formula & symmetry & case & functional & result & experimental value \\
\hline
Ag2HgGeS3Te & Cm & - & DFT-r2SCAN & lowest optical phonon at the zone centre (negative if imaginary) 17.80 cm⁻¹ & - \\
wurtzite CdSe & P63mc & +1% biaxial strain in the (10-10) plane & DFT-HSE06 & calculated smallest direct gap 1.491 eV & unstrained CdSe (wurtzite, P63mc): band gap = 1.75 eV (300 K) \\